GaRhF6 (R-3) by hybrid DFT (HSE06) => theoretical band gap 4.09 eV